Crystal	Symmetry	Method	Remark	E_mix (ref. TaMoCo5Al and NbMoCo5Al, both Amm2) [meV/atom]
TaNbMo2Co10Al2	Imm2	AM05	doubtful: it includes the strain energy of another functional's geometry	0.068